First-principles data

Within DFT-r2SCAN, neutral W on the Pt site (W_Pt) (site 4 of 5) in WRhPt14 (space group P4/mmm) (32-atom cell, chemical potentials of the pure elements) is found to have an E_f of -1.30 eV.

The (001) surface of Zr2CrN3 (space group Immm) (9.3 Å film) was studied in DFT (LDA), where its total magnetic moment per atom equals 0.49 μ_B/atom.

Within DD-r2SCANH, a Sb-on-Te substitution (Sb_Te) (next to 1 Ba, 2 Ca and 3 Sr) in ordered Ba0.25Sr0.5Ca0.25Te (space group P2/m) (on 1 of 16 sublattice sites) is found to have a total spin magnetic moment of the cell of 1 μB and a maximum local spin moment of 0.474 μB.

Within DFT-PBEsol, Pd substituting for Au in NbAu2 (space group P6/mmm) (1 in 18) is found to have a density of electronic states g(E) within roughly 0.4 eV on either side of the Fermi level of 0.326 states/eV per atom.

Within DFT-r2SCAN, the (010) surface of CaBi2O4 (space group Fdd2) (14.9 Å film) is found to have a computed minimum direct energy gap of 2.549 eV.

Within rVV10, a 2D form of Ni5SiSe2 (space group I4/mmm) (2L) is found to have a cleavage energy Ecl of 0.61 J/m².

Within DFT-r2SCAN, a Ga-on-Si substitution (Ga_Si) in Mn2Co3Si (space group Cmmm) (on 1 of 6 sublattice sites) is found to have a lattice parameter a of 3.982 Å, a cell parameter along the b axis of 12.01 Å, a unit cell dimension c of 5.632 Å, a mean dopant-site bond length (CN = 8) of 2.451 Å and a ΔV/V (per-atom volumes) of 0.589 %.

Within DFT-r2SCAN, Ru substituting for Ni (site 4 of 5) in NbNi14Zn (space group P4/mmm) (1 in 28) is found to have a lattice parameter a of 5.019 Å, a unit cell dimension c of 7.107 Å, a mean dopant-site bond length (CN = 12) of 2.572 Å and a ΔV/V (per-atom volumes) of 1.302 %.

A Re-on-Hg substitution (Re_Hg) in zinc blende mercury selenide (space group F-43m) (on 1 of 16 sublattice sites) was studied in DFT-PBEsol (remark: doubtful: it includes the strain energy of another functional's geometry), where its substitution energy equals 2.96 eV.

A Li-on-vanadium substitution (Li_V) in trirutile Ta2VO6 (on 1 of 4 sublattice sites) was studied in DFT-HSE06 (remark: not the ground state; doubtful: the cell's symmetry or starting geometry may have kept it from a lower structure), where its computed largest eigenvalue gap in the neighborhood of the Fermi level equals 1.252 eV and its computed E_LUMO − E_HOMO equals 0.000 eV.

Within DFT (LDA), the (11-20) surface plane of ordered Cd0.25Hg0.75Se0.5Te0.5 (space group R3m) (slab thickness = 8.9 Å) is found to have an electron affinity of 4.51 eV.

Within r2SCAN+rVV10, the neutral O self-interstitial (O_i) in BaSr2O (space group Fd-3m) (32-atom cell, chemical potentials of the pure elements) (remark: doubtful: the cells may be in different spin or electronic states, so their differences needn't come from the stated change) is found to have an E_f of -6.43 eV.

Within r2SCAN-L, A15 Ta3Au (space group Pm-3n) is found to have a density of electronic states g(E) within roughly 0.4 eV on either side of the Fermi level of 1.111 states/eV per atom.

Within PBEsol+SOC, a (0001)-cut slab of MoRu2 (≈13 Å thick, Ru → Ni substitution at the outermost Ru sites) is found to have a work function Φ of 4.35 eV.

Within r2SCAN+rVV10, Fe2Co (space group I4/mmm) is found to have a density of electronic states g(E) within roughly 0.4 eV on either side of the Fermi level of 0.373 states/eV per atom, a spin polarisation of the electronic states near the Fermi level of -30.66 % and a maximum local spin moment of 2.949 μB.

The (100) surface plane of Y5SiSe4 (space group I4/m) (slab thickness = 4.5 Å) was studied in DFT (LDA) (remark: doubtful: it includes the strain energy of another functional's geometry), where its specific surface energy equals 1.20 J/m².

Within DFT-r2SCAN, TiMnO4 (space group P2/c) (remark: not the ground state) is found to have a mean atomic volume of 9.6 Å³ per atom.

Within DFT-r2SCAN, the (110) surface plane of CoPd3 (space group P4/mmm) (slab thickness = 3.8 Å) is found to have a total magnetic moment per atom of 0.83 μ_B/atom.

The (100) surface plane of Ta2NbGe2 (space group P4/mbm) (slab thickness = 3.4 Å) was studied in WC (remark: doubtful: it includes the strain energy of another functional's geometry), where its specific surface energy equals 2.40 J/m².

The (001) surface plane of Au3Ga2Al (space group Pmmn) (slab thickness = 10.5 Å) was studied in N12 (remark: doubtful: it includes the strain energy of another functional's geometry), where its specific surface energy equals 0.83 J/m².

Ag2CuSbS4 (space group I-42m) was studied in optPBE-vdW (remark: doubtful: the average over energy may be far from the value at the Fermi level itself, and can even change the other way), where its density of electronic states g(E) within roughly 0.4 eV on either side of the Fermi level equals 0.218 states/eV per atom.

Within DFT-r2SCAN, a Nb-on-Si substitution (Nb_Si) in Heusler MnCo2Si (space group Fm-3m) (on 1 of 8 sublattice sites) is found to have a density of electronic states g(E) within roughly 0.4 eV on either side of the Fermi level of 0.304 states/eV per atom, a spin polarisation of the electronic states near the Fermi level of 84.43 %, a total spin magnetic moment of the cell of 41 μB and a maximum local spin moment of 3.267 μB.

ordered Hf2Zr0.5Ti0.5N2O3 (space group Cm) was studied in DFT-PBEsol, where its formation energy per atom equals -2.68 eV per atom.

A neutral S-on-Te antisite (next to 2 Mo and 1 W) in a sheet of WMoS2Te2 (36-atom cell) was studied in HSE12s, where its computed largest eigenvalue gap in the neighborhood of the Fermi level equals 1.545 eV and its computed E_LUMO − E_HOMO equals 1.545 eV.